Simulation summary

Q: What does r²SCAN give for cubic Sc-Cu-Zn compound Sc6Cu7Zn16 (Fm-3m) (remark: metallic, and in good metals electrons carry most of the heat)?
A: The bulk/shear modulus ratio is 1.82, the longitudinal sound velocity vL is 5.26 km s⁻¹, the shear wave velocity is 2.96 km s⁻¹, the average acoustic velocity is 3.29 km s⁻¹, the Debye temperature TD is 398 K and the minimum lattice thermal conductivity κ_min is 1.0 W/m-K.

Task: estimate the r2SCAN+rVV10 result for orthorhombic calcium indium aluminum selenide Ca2InAlSe5 (Cmc21).
Answer: bulk/shear modulus ratio 2.22, longitudinal sound velocity vL 3.97 km s⁻¹, shear wave velocity 2.11 km s⁻¹, average acoustic velocity 2.36 km s⁻¹, Debye temperature TD 242 K and minimum lattice thermal conductivity κ_min 0.54 W/m-K

Task: estimate the r²SCAN result for tetragonal Sc-Mg-Hf compound Sc6MgHf (P4/mmm) (remark: metallic, and in good metals electrons carry most of the heat).
Answer: bulk/shear modulus ratio 1.81, longitudinal sound velocity vL 4.96 km s⁻¹, shear wave velocity 2.80 km s⁻¹, average acoustic velocity 3.11 km s⁻¹, Debye temperature TD 320 K and minimum lattice thermal conductivity κ_min 0.70 W/m-K

Task: estimate the r²SCAN result for C14 Laves phase CaLi2 (P63/mmc) (remark: metallic, and in good metals electrons carry most of the heat).
Answer: bulk/shear modulus ratio 1.91, longitudinal sound velocity vL 5.04 km s⁻¹, shear wave velocity 2.80 km s⁻¹, average acoustic velocity 3.12 km s⁻¹, Debye temperature TD 304 K and minimum lattice thermal conductivity κ_min 0.64 W/m-K

Q: What does r²SCAN give for tetragonal barium silver zinc arsenide BaAgZnAs2 (I-4m2) (remark: metallic, and in good metals electrons carry most of the heat)?
A: The bulk/shear modulus ratio is 2.94, the longitudinal sound velocity vL is 3.48 km s⁻¹, the shear wave velocity is 1.68 km s⁻¹, the average acoustic velocity is 1.89 km s⁻¹, the Debye temperature TD is 197 K and the minimum lattice thermal conductivity κ_min is 0.47 W/m-K.

Q: What does r²SCAN give for monoclinic potassium molybdenum oxide K2MoO4 (C2/m)?
A: The bulk/shear modulus ratio is 3.06, the longitudinal sound velocity vL is 3.88 km s⁻¹, the shear wave velocity is 1.85 km s⁻¹, the average acoustic velocity is 2.08 km s⁻¹, the Debye temperature TD is 236 K and the minimum lattice thermal conductivity κ_min is 0.61 W/m-K.

Q: What does r²SCAN give for La3Mg3Ni2 (C2/m) (remark: metallic, and in good metals electrons carry most of the heat)?
A: The bulk/shear modulus ratio is 2.22, the longitudinal sound velocity vL is 3.84 km s⁻¹, the shear wave velocity is 2.04 km s⁻¹, the average acoustic velocity is 2.27 km s⁻¹, the Debye temperature TD is 231 K and the minimum lattice thermal conductivity κ_min is 0.51 W/m-K.

Task: estimate the r²SCAN result for hexagonal Sr-Nb-Sn compound SrNb6Sn6 (P6/mmm) (remark: metallic, and in good metals electrons carry most of the heat).
Answer: bulk/shear modulus ratio 1.61, longitudinal sound velocity vL 5.16 km s⁻¹, shear wave velocity 3.01 km s⁻¹, average acoustic velocity 3.34 km s⁻¹, Debye temperature TD 355 K and minimum lattice thermal conductivity κ_min 0.79 W/m-K

Task: estimate the r²SCAN result for monoclinic barium magnesium fluoride Ba2Mg3F10 (C2/m).
Answer: bulk/shear modulus ratio 2.04, longitudinal sound velocity vL 5.33 km s⁻¹, shear wave velocity 2.90 km s⁻¹, average acoustic velocity 3.23 km s⁻¹, Debye temperature TD 408 K and minimum lattice thermal conductivity κ_min 1.1 W/m-K

Q: What does r²SCAN give for orthorhombic barium rhodium iridium oxide Ba4RhIr2O10 (Cmc21)?
A: The bulk/shear modulus ratio is 2.23, the longitudinal sound velocity vL is 4.64 km s⁻¹, the shear wave velocity is 2.46 km s⁻¹, the average acoustic velocity is 2.75 km s⁻¹, the Debye temperature TD is 333 K and the minimum lattice thermal conductivity κ_min is 0.88 W/m-K.

Task: estimate the r²SCAN result for hexagonal La-Zn-In compound LaZnIn (P63mc) (remark: metallic, and in good metals electrons carry most of the heat).
Answer: bulk/shear modulus ratio 1.45, longitudinal sound velocity vL 4.10 km s⁻¹, shear wave velocity 2.45 km s⁻¹, average acoustic velocity 2.72 km s⁻¹, Debye temperature TD 274 K and minimum lattice thermal conductivity κ_min 0.57 W/m-K

Q: What does r²SCAN give for cubic Sc-Pt-Cu compound Sc2PtCu (Fm-3m) (remark: metallic, and in good metals electrons carry most of the heat)?
A: The bulk/shear modulus ratio is 2.72, the longitudinal sound velocity vL is 4.71 km s⁻¹, the shear wave velocity is 2.34 km s⁻¹, the average acoustic velocity is 2.62 km s⁻¹, the Debye temperature TD is 302 K and the minimum lattice thermal conductivity κ_min is 0.78 W/m-K.